Simulation summary

BiSb$_{3}$Se$_{4}$Te$_{2}$ [Pm], two-dimensional structure, 2 layers thick | HSE06@PBE | calculated smallest direct gap 1.022 eV
Hf2GeN4 [Imma] | BLYP | hole mass (harmonic mean over directions) 0.585 m_e
PtHg$_{4}$ [Im-3m], palladium atom occupying a platinum lattice site (Pd$_{\mathrm{Pt}}$), on 1 of 5 sublattice sites | GGA-PBE (remark: doubtful: it includes the strain energy of another functional's geometry) | substitution energy -0.06 eV
zinc-blende MgO | AM05 | calculated band gap 3.42 eV; vs experiment: MgO (rock salt, Fm-3m): band gap 7.7 eV
TiTaSi$_{2}$(11-20) slab [R-3m], 3.6 Å thick film | optB86b-vdW (remark: doubtful: it includes the strain energy of another functional's geometry) | surface energy 2.03 J/m2
Al$_{3}$InN$_{4}$ [Pm-3m] | HSEsol | calculated widest gap near the Fermi level 3.301 eV | calculated gap between filled and empty levels 3.301 eV
Cd$_{2}$SSe(11-20) slab [R3m], 8.6 Å thick film | r2SCAN+rVV10 | electron affinity 4.28 eV
NbMoSe$_{4}$ [P-6m2], indium atom occupying a molybdenum lattice site (In$_{\mathrm{Mo}}$), on 1 of 4 sublattice sites | rev-vdW-DF2 | substitution energy 3.91 eV
Mg$_{2}$SnSiN$_{4}$ [I-4], neutral missing magnesium atom (v$_{\mathrm{Mg}}$) (site 2 of 2), 32 atoms per supercell, pure elements as reference | PET-OMat-S (machine-learned potential) | formation energy 5.30 eV
ZrO2, (010) film, about 10 Å thick, with S for the outermost O | r²SCAN | ionization energy 7.25 eV
PbBi$_{2}$Se$_{4}$ [R-3m], two-dimensional structure, 2 layers thick | r2SCAN+rVV10 | ionization energy 5.78 eV
ZrMo$_{2}$N$_{3}$(0 1 0) slab [Cmc2$_{1}$], 7.5 Å thick film | r²SCAN | surface energy 1.89 J/m2
HfTiSi$_{4}$(0 1 0) slab [Amm2], 5.4 Å thick film | GGA-PBEsol | surface energy 2.27 J/m2
Ag$_{2}$CuSn [P2$_{1}$/m] | GGA-PBEsol | calculated band gap 0.00 eV
Li$_{3}$Bi(0001) slab [P6$_{3}$/mmc], 4.2 Å thick film | GGA-PBE | electron affinity 2.00 eV
CoTe2 [Pa-3], (110) surface, 8.9 Å film | GGA-PBE | surface energy 0.54 J/m2